DFT results

compound, system, functional, calculated HOMO-LUMO energy gap ΔEHL [eV]
stannite Cu2ZnGeS4, "Mo incorporated on the Cu sublattice (Mo_Cu), sublattice concentration 1/10", DFT-HSE06, 0.000